Computed values

Calculations on the gas-phase ion-pair formation e⁻ + YO(OH) → Y(OH)⁺ + O⁻ + e⁻ with B2GP-PLYP-D3(BJ)//ωB97X-D3(BJ) (remark: not checked against measurements) yield a thermodynamic energy threshold E_thr at 0 K of 10.82 eV. Calculations on the gas-phase dissociative electron attachment e⁻ + GaMe2Ph → GaMe2⁻ + Ph with PBE0-D3(BJ)//ωB97X-D3(BJ) (remark: not checked against measurements) yield a thermodynamic energy threshold E_thr at 0 K of 2.72 eV. Calculations on e + SiClBrI → I + SiClBr+ + 2e (dissociative ionization, gas phase) with ωB97M-V//ωB97X-D3(BJ) (remark: not checked against measurements) yield a thermodynamic energy threshold E_thr at 0 K of 10.65 eV. Calculations on the gas-phase dissociative electron attachment e⁻ + Mo(EtCp)(CO)2(NO) → Mo(EtCp)(CO)2⁻ + NO with r²SCAN-D4//ωB97X-D3(BJ) (remark: not checked against measurements) yield a thermodynamic energy threshold E_thr at 0 K of 2.15 eV. With ωB97M-V//ωB97X-D3(BJ), we obtain for gas-phase negative ion formation via e⁻ + GaOF → GaO + F⁻ (remark: not checked against measurements) a thermodynamic energy threshold E_thr at 0 K of 1.24 eV. Calculations on the gas-phase DI process e⁻ + TiF(NH2) → 2e⁻ + TiF⁺ + NH2 with ωB97M-V//ωB97X-D3(BJ) (remark: not checked against measurements) yield a thermodynamic energy threshold E_thr at 0 K of 10.82 eV. With PBE0-D3(BJ)//ωB97X-D3(BJ), we obtain for the gas-phase dissociative electron attachment e⁻ + AsCl2(SMe) → AsCl(SMe)⁻ + Cl (remark: not checked against measurements) a thermodynamic energy threshold E_thr at 0 K of 1.44 eV. Calculations on the gas-phase dissociative electron attachment e⁻ + AsMe3 → AsMe2 + CH3⁻ with B2GP-PLYP-D3(BJ)//ωB97X-D3(BJ) (remark: not checked against measurements) yield a thermodynamic energy threshold E_thr at 0 K of 2.72 eV.